First-principles data

## Ti-Mo compound Ti4Mo3 in #8
EAM (force field) results
shear modulus (Hill average): 69.53 GPa
Young's modulus (Hill average): 181.7 GPa
Poisson's ratio (Hill average): 0.306
longitudinal speed of sound in a polycrystal: 6.037 km/s
transverse speed of sound in a polycrystal: 3.190 km/s
elastic Debye temperature: 415.9 K